Computed values

amorphous InGaZnO4 of low density (5.53 g/cm³), O atom (bonded to 3 Ga; 2.71 Å from the defect) at an O vacancy holding one H (charge -1; as H on metal; the missing O was bonded to 1 In, 1 Ga and 1 Zn; nearest metals Ga at 1.8 Å, Zn at 1.9 Å, In at 2.6 Å, Ga at 2.8 Å and Ga at 3.4 Å) by r²SCAN (remark: such values missed their lab check; a learned potential made the glass; metals trap two of the electrons, and in HSE06 such forms are almost never as stable as charge +1) => C_Q(¹⁷O) 5.06 MHz, η_Q 0.18